Simulation summary

1. single adsorbed Mn atom on α-cristobalite SiO2(101) with 4.9 F per nm² of surface, prior to any reaction with the substrate: r²SCAN+rVV10 (remark: this method missed its lab check) binding energy relative to the free atom (positive = bound) 0.15 eV